{"compound": "intermetallic AgAl", "space_group": "P21/m", "method": "r2SCAN meta-GGA", "cell length a [Å]": 6.662, "b [Å]": 3.011, "cell length c [Å]": 6.738, "theoretical density [g/cm^3]": 6.652, "mean distance to the closest neighbouring atom [Å]": 2.683, "conventional unit-cell parameter β [deg]": 95.08}
{"compound": "HfZrO", "space_group": "P3m1", "system": "(11-20) surface, 8.1 Å film", "method": "vdW-DF2", "near-Fermi-level density of states (DOS, window half-width ≈ 0.2 eV) [states/eV per atom]": 0.656}